We ran transition-state theory on ωB97M-V//r²SCAN+rVV10 on the reaction Mo(CO)6 → Mo(CO)5* + CO at a full inhibitor layer of benzenethiol (bound by PhSH + OH* → C6H5S* + H2O; 2.7 per nm²) on amorphous Al2O3 surface bearing 7.2 OH groups per nm² (1.11 nm² cell, gas at 10 Pa) (remark: not checked against measurements; an unconfirmed saddle; one patch of a glass that a learned potential made; the slab has a lower form; with estimated vibrations) and found that its log10(r_net / s⁻¹) per site at 150 °C, competing reactions neglected is -21.8, its log10(r_net / s⁻¹) per site at 250 °C, competing reactions neglected is -17.7 and its log10(r_net / s⁻¹) per site at 350 °C, competing reactions neglected is -14.9.
We ran transition-state theory on optB88-vdW//r²SCAN+rVV10 on the reaction C4H10O3P* + H2O → BuPO3H2 + OH* at a full inhibitor layer of butylphosphonic acid (bound by BuPO3H2 → PC4H10O3* + ½ H2; 5.7 per nm²) on clean Ru(0001) (1.57 nm² cell, gas at 10 Pa) (remark: r2SCAN+rVV10 missed its lab check on layers' densities and losses; a higher saddle may lie on the way; a lower path may exist; includes a rearrangement of the surface; other bonds change too) and found that its log10(r_net / s⁻¹) per site at 150 °C, competing reactions neglected is -14.1, its log10(r_net / s⁻¹) per site at 250 °C, competing reactions neglected is -11.4, its log10(r_net / s⁻¹) per site at 350 °C, competing reactions neglected is -9.5 and its log10(r_net / s⁻¹) per site at 450 °C, competing reactions neglected is -8.2.
When the reaction [S]* + Ru(tmm)(CO)3 → [S]Ru(tmm)(CO)2* + CO (Ru(tmm)(CO)3 = tricarbonyl(trimethylenemethane)ruthenium) at a full inhibitor layer of butanethiol (bound by BuSH → C4H9* + S* + ½ H2; 2.7 per nm²), less one molecule per cell, on bare W(110) (1.48 nm² cell, gas at 10 Pa) is calculated with transition-state theory on optB88-vdW//r²SCAN+rVV10 (remark: not checked against measurements; a lower path may exist; an upper limit; assumes that the by-product leaves freely; from a constrained structure, not a true saddle; other bonds change too; the final products' energy is unknown; the top may be a constrained point on the way into the layer; with estimated vibrations), the log10(r_net / s⁻¹) per site at 150 °C, competing reactions neglected is -21.4, the log10(r_net / s⁻¹) per site at 250 °C, competing reactions neglected is -14.7 and the log10(r_net / s⁻¹) per site at 350 °C, competing reactions neglected is -10.2.
We ran transition-state theory on r²SCAN+rVV10 on the reaction MoCl5 → MoCl4* + Cl* at a full inhibitor layer of butylphosphonic acid (bound by BuPO3H2 + OH* → PC4H10O3* + H2O; 3.3 per nm²) on amorphous HfO2 with 6.7 OH per nm² (1.19 nm² cell, gas at 10 Pa) (remark: not checked against measurements; an unconfirmed saddle; one patch of a glass that a learned potential made; the product can fall back, so it assumes a further step that takes 1 s; with estimated vibrations) and found that its log10(r_net / s⁻¹) per site at 250 °C, competing reactions neglected is -11.6, its log10(r_net / s⁻¹) per site at 400 °C, competing reactions neglected is -12.1 and its log10(r_net / s⁻¹) per site at 550 °C, competing reactions neglected is -12.4.
We ran transition-state theory on r²SCAN+rVV10 on the reaction MoO2Cl2 → MoO2Cl* + Cl* on bare C54-TiSi2(001) (1.57 nm² cell, gas at 10 Pa) (remark: this method missed its lab check on sticking probabilities; no saddle was found; other bonds change too; the product can fall back, so it assumes a further step that takes 1 s; the slab has a lower form) and found that its log10(r_net / s⁻¹) per site at 150 °C, competing reactions neglected is 0.5, its log10(r_net / s⁻¹) per site at 250 °C, competing reactions neglected is 0.5, its log10(r_net / s⁻¹) per site at 350 °C, competing reactions neglected is 0.6 and its log10(r_net / s⁻¹) per site at 450 °C, competing reactions neglected is 0.6.
When the reaction Cl* + BuSH → SBu* + HCl (BuSH = butanethiol) on β-Si3N4(0001) surface with 6.0 Cl atoms and 6.0 NH groups per nm² (1.50 nm² cell, gas at 10 Pa) is calculated with transition-state theory on optB88-vdW//r²SCAN+rVV10 (remark: r2SCAN+rVV10 missed its lab check on sticking probabilities), the log10(r_net / s⁻¹) per site at 150 °C, competing reactions neglected is -18.1, the log10(r_net / s⁻¹) per site at 250 °C, competing reactions neglected is -14.9, the log10(r_net / s⁻¹) per site at 350 °C, competing reactions neglected is -12.8 and the log10(r_net / s⁻¹) per site at 450 °C, competing reactions neglected is -11.2.
We ran transition-state theory on ωB97M-V//r²SCAN+rVV10 on the reaction O-H* + MoO2Cl2 → O-MoO2Cl* + HCl at a full inhibitor layer of butyl(dimethylamino)dimethylsilane (bound by SiMe2(nBu)(NMe2) + H* → SiC6H15* + C2H7N; 2.1 per nm²) on amorphous SiO2 surface bearing 4.1 OH groups per nm² (1.45 nm² cell, gas at 10 Pa) (remark: not checked against measurements; one patch of a glass that a learned potential made; the slab has a lower form; with estimated vibrations) and found that its log10(r_net / s⁻¹) per site at 250 °C, competing reactions neglected is -4.6, its log10(r_net / s⁻¹) per site at 400 °C, competing reactions neglected is -3.6 and its log10(r_net / s⁻¹) per site at 550 °C, competing reactions neglected is -3.0.
When the reaction O-H* + Ru(acac)3 → O-Ru(acac)2* + Hacac (Ru(acac)3 = tris(acetylacetonato)ruthenium) on amorphous TiO2 surface bearing 4.1 OH groups per nm² (1.46 nm² cell, gas at 10 Pa) is calculated with transition-state theory on rev-vdW-DF2//r²SCAN+rVV10 (remark: this method missed its lab check on sticking probabilities; a lower, reacted state exists; an upper limit; one patch of a glass that a learned potential made; the saddle covers only part of the step), the log10(r_net / s⁻¹) per site at 150 °C, competing reactions neglected is -5.4, the log10(r_net / s⁻¹) per site at 250 °C, competing reactions neglected is -5.2, the log10(r_net / s⁻¹) per site at 350 °C, competing reactions neglected is -5.0 and the log10(r_net / s⁻¹) per site at 450 °C, competing reactions neglected is -4.9.
We ran transition-state theory on rev-vdW-DF2//r²SCAN+rVV10 on the reaction [C2H3O2]* + Ru(tmm)(CO)3 → [C2H3O2]Ru(tmm)(CO)2* + CO (Ru(tmm)(CO)3 = tricarbonyl(trimethylenemethane)ruthenium) at a full inhibitor layer of acetic acid (bound by AcOH → C2H3O2* + ½ H2; 5.6 per nm²) on pristine (100) surface of TiN (1.78 nm² cell, gas at 10 Pa) (remark: not checked against measurements; from a constrained structure, not a true saddle; the final products' energy is unknown; with estimated vibrations) and found that its log10(r_net / s⁻¹) per site at 150 °C, competing reactions neglected is -49.5, its log10(r_net / s⁻¹) per site at 250 °C, competing reactions neglected is -40.5 and its log10(r_net / s⁻¹) per site at 350 °C, competing reactions neglected is -34.3.
We ran transition-state theory on rev-vdW-DF2//r²SCAN+rVV10 on the reaction C5H13O3Si* + H2O → C5H14O3Si + OH* at a full inhibitor layer of trimethoxy(propyl)silane (bound by Si(nPr)(OMe)3 + H* → SiC5H13O2* + CH4O; 1.6 per nm²) on amorphous Ta2O5 surface bearing 4.7 OH groups per nm² (1.27 nm² cell, gas at 10 Pa) (remark: r2SCAN+rVV10 missed its lab check on layers' densities and losses; one patch of a glass that a learned potential made; the loss may only thin the layer; the slab has a lower form) and found that its log10(r_net / s⁻¹) per site at 150 °C, competing reactions neglected is -6.2, its log10(r_net / s⁻¹) per site at 250 °C, competing reactions neglected is -4.7, its log10(r_net / s⁻¹) per site at 350 °C, competing reactions neglected is -3.8 and its log10(r_net / s⁻¹) per site at 450 °C, competing reactions neglected is -3.2.
We ran transition-state theory on r²SCAN+rVV10 on the reaction [C6H13S]* + HfCp(NMe2)3 → NMe2* + [C6H13S]Hf(C5H5)(NMe2)2 (HfCp(NMe2)3 = (cyclopentadienyl)tris(dimethylamido)hafnium) at a full inhibitor layer of hexanethiol (bound by HexSH → C6H13S* + ½ H2; 6.1 per nm²), less one molecule per cell, on clean Cu(111) (1.48 nm² cell, gas at 10 Pa) (remark: not checked against measurements; a lower path may exist; a surface atom is drawn up, over an unknown barrier; an inhibitor lifts off the surface, over an unknown barrier; from a constrained structure, not a true saddle; the final products' energy is unknown; with estimated vibrations) and found that its log10(r_net / s⁻¹) per site at 150 °C, competing reactions neglected is -64.2, its log10(r_net / s⁻¹) per site at 250 °C, competing reactions neglected is -52.4 and its log10(r_net / s⁻¹) per site at 350 °C, competing reactions neglected is -44.4.
We ran transition-state theory on rev-vdW-DF2//r²SCAN+rVV10 on the reaction C4H9S* → C4H9* + S* at a full inhibitor layer of butanethiol (bound by BuSH → C4H9S* + ½ H2; 5.9 per nm²) on clean Mo(110) (1.54 nm² cell) (remark: r2SCAN+rVV10 missed its lab check on layers' densities and losses; a structure isn't fully relaxed; the loss may only thin the layer; the product can fall back, so it assumes a further step that takes 1 s; the products may lie far above their lowest places) and found that its log10(r_net / s⁻¹) per site at 150 °C, competing reactions neglected is 0.1, its log10(r_net / s⁻¹) per site at 250 °C, competing reactions neglected is 0.1, its log10(r_net / s⁻¹) per site at 350 °C, competing reactions neglected is 0.1 and its log10(r_net / s⁻¹) per site at 450 °C, competing reactions neglected is 0.1.
When the reaction O-H* + PH2(tBu) → O-PH(tBu)* + H2 (PH2(tBu) = (tert-butyl)phosphine) on amorphous Si2N2O substrate exposing 1.7 NH2, 3.4 OH and 3.4 NH sites per square nanometer (1.18 nm² cell, gas at 10 Pa) is calculated with transition-state theory on ωB97M-V//r²SCAN+rVV10 (remark: r2SCAN+rVV10 missed its lab check on sticking probabilities; its edge-sharing tetrahedra may be unusually reactive; one patch of a glass that a learned potential made; the slab has a lower form; with estimated vibrations), the log10(r_net / s⁻¹) per site at 150 °C, competing reactions neglected is -26.1, the log10(r_net / s⁻¹) per site at 250 °C, competing reactions neglected is -21.2, the log10(r_net / s⁻¹) per site at 350 °C, competing reactions neglected is -17.9 and the log10(r_net / s⁻¹) per site at 450 °C, competing reactions neglected is -15.4.
When the reaction [C4H7O]* + HfCl4 → Cl* + [C4H7O]HfCl3* at a full inhibitor layer of butanal (bound by butanal → C4H7O* + ½ H2; 6.1 per nm²), less one molecule per cell, on clean Co(0001) (1.47 nm² cell, gas at 10 Pa) is calculated with transition-state theory on optB88-vdW//r²SCAN+rVV10 (remark: not checked against measurements; from a constrained structure, not a true saddle; the product can fall back, so it assumes a further step that takes 1 s; the reference layer relaxed to a lower form; the top may be a constrained point on the way into the layer; with estimated vibrations), the log10(r_net / s⁻¹) per site at 150 °C, competing reactions neglected is -6.7, the log10(r_net / s⁻¹) per site at 250 °C, competing reactions neglected is -5.5 and the log10(r_net / s⁻¹) per site at 350 °C, competing reactions neglected is -6.0.
When the reaction RuO3(OH)* + H2 → (RuO3(OH)·H2)* (with its H-H bond parted) on Cu2O(100) with 5.6 bridging OH per nm² (a model of copper's native oxide), carrying the product of O-H* + RuO4 → O-RuO3(OH)* (1.43 nm² cell, gas at 10 Pa) is calculated with transition-state theory on rev-vdW-DF2//r²SCAN+rVV10 (remark: not checked against measurements; the precursor's own reaction is doubtful), the log10(r_net / s⁻¹) per site at 150 °C, competing reactions neglected is -1.7, the log10(r_net / s⁻¹) per site at 250 °C, competing reactions neglected is -0.8, the log10(r_net / s⁻¹) per site at 350 °C, competing reactions neglected is -0.2 and the log10(r_net / s⁻¹) per site at 450 °C, competing reactions neglected is 0.2.
When the reaction BuPO3H2 → PC4H11O3(H)* (in which the surface's O-H bond parts, with what it took from the surface in brackets; BuPO3H2 = butylphosphonic acid) on amorphous WO3 with 4.1 OH per nm² (a model of tungsten's native oxide) (1.46 nm² cell, gas at 10 Pa) is calculated with transition-state theory on HSE06-D3(BJ)//r²SCAN+rVV10 (remark: r2SCAN+rVV10 missed its lab check on sticking probabilities; no saddle was found; one patch of a glass that a learned potential made; the product can fall back, so it assumes a further step that takes 1 s), the log10(r_net / s⁻¹) per site at 150 °C, competing reactions neglected is 3.6, the log10(r_net / s⁻¹) per site at 250 °C, competing reactions neglected is -0.3, the log10(r_net / s⁻¹) per site at 350 °C, competing reactions neglected is -2.9 and the log10(r_net / s⁻¹) per site at 450 °C, competing reactions neglected is -4.9.